Migration of the Cd interstitial in Ta2N (P-31m, #162) was studied in RPBE on r2SCAN geometries (remark: not checked against measurements), where its migration barrier (within the (001) plane) equals 1.26 eV, its migration barrier (in all three dimensions) equals 2.75 eV and its solution energy at the highest saddle (against bulk Cd) equals 10.07 eV.
Within r2SCAN, migration of the Ti interstitial in HfB2 (P6/mmm, #191) (remark: not checked against measurements) is found to have a migration barrier (within the (001) plane) of 0.83 eV, a migration barrier (in all three dimensions) of 0.91 eV, an energy of the true interstitial above the lowest form, where it takes a host atom's site of 0.10 eV and a migration barrier as a true interstitial, never resting on a host atom's site of 0.74 eV.
H interstitial transport along the (101) twin in MnP-structured NiSi was studied in PBEsol (remark: not checked against measurements; some host atoms leave their sites in the lowest form), where its migration barrier (along [010]) equals 0.87 eV, its migration barrier (along [-101]) equals 0.94 eV, its migration barrier in the easiest direction minus the bulk's equals 0.54 eV and its migration barrier in the easiest direction minus the bulk's, plus the segregation energy equals -0.21 eV.
Within optB86b-vdW on r2SCAN geometries, migration of the In interstitial in TaN (P-62m, #189) (remark: not checked against measurements) is found to have a migration barrier (along [001]) of 2.68 eV and a migration barrier (in all three dimensions) of 3.18 eV.
diffusion of the pair of substitutional Si and a vacancy on Al sites in bulk CsCl-type RhAl was studied in PBEsol (remark: not checked against measurements), where its migration barrier equals 2.27 eV.
Within PBEsol on r2SCAN geometries, vacancy-mediated migration of Ir in HfC (Fm-3m, #225) (on the C sublattice, in a pair with one C vacancy) (remark: not checked against measurements; activation energies built on it missed their lab check) is found to have a migration barrier (in all three dimensions) of 3.22 eV and a top of the highest hop in which the guest moves (above the lowest guest-vacancy pair) of 1.31 eV.
Ge migration by the interstitial mechanism in ZrC (Fm-3m) was studied in optB86b-vdW on r2SCAN geometries (remark: not checked against measurements), where its migration barrier (in all three dimensions) equals 3.07 eV, its solution energy at the highest saddle (against bulk Ge) equals 8.63 eV, its energy of the true interstitial above the lowest form, where it takes a host atom's site equals 1.39 eV and its migration barrier as a true interstitial, never resting on a host atom's site equals 1.68 eV.
Within PBEsol on r2SCAN geometries, Re migration by the vacancy mechanism in MoP (P-6m2) (on Mo's site, paired with a vacancy of Mo) (remark: not checked against measurements; activation energies built on it missed their lab check) is found to have a migration barrier (within the (001) plane) of 4.11 eV, a upper bound on the migration barrier (in all three dimensions) of 5.85 eV and a top of the highest hop in which the guest moves (above the lowest guest-vacancy pair) of 4.09 eV.
Cr migration by the interstitial mechanism in TiSi (Pnma) (axes b < c < a) was studied in optB86b-vdW on r2SCAN geometries (remark: not checked against measurements), where its migration barrier (along [010]) equals 0.79 eV, its migration barrier (in all three dimensions) equals 1.21 eV and its solution energy at the highest saddle (against bulk Cr) equals 4.63 eV.
diffusion of the O self-interstitial along the (100) twin boundary in monoclinic HfO2 (charge -2) was studied in HSE06 (remark: the same calculation in r2SCAN missed its lab check; no finite-size charge correction), where its migration barrier (along [010]) equals 0.62 eV, its migration barrier (along [001]) equals 0.22 eV and its migration barrier in the easiest direction minus the bulk's equals -0.02 eV.
Vacancy-mediated migration of Ta in WC (P-6m2, #187) (on the W sublattice, in a pair with one W vacancy) was studied in RPBE on r2SCAN geometries (remark: not checked against measurements; activation energies built on it missed their lab check), where its migration barrier (within the (001) plane) equals 3.85 eV, its upper bound on the migration barrier (in all three dimensions) equals 3.93 eV and its top of the highest hop in which the guest moves (above the lowest guest-vacancy pair) equals 3.08 eV.
Within RPBE on r2SCAN geometries, vacancy-mediated migration of Bi in TiSi2 (Fddd, #70) (on the Si sublattice, in a pair with one Si vacancy, cell setting with a < b < c) (remark: not checked against measurements; activation energies built on it missed their lab check) is found to have a migration barrier (within the (001) plane) of 1.17 eV, a upper bound on the migration barrier (in all three dimensions) of 1.22 eV and a top of the highest hop in which the guest moves (above the lowest guest-vacancy pair) of 0.81 eV.